{"formula": "(33-61) twinning boundary in the WC-type phase of TaN", "xc": "DFT (r2SCAN)", "shortest N-N distance [Å]": 2.52, "shortest N-Ta distance [Å]": 1.96, "shortest Ta-Ta distance [Å]": 2.69}